DFT results

tetragonal HfO2(100)/tetragonal SnO(001) interface
functional: r2SCAN+rVV10 with HSE06 band edges
VBO (HfO2 − SnO): -2.97 eV
CBO (HfO2 − SnO): 3.09 eV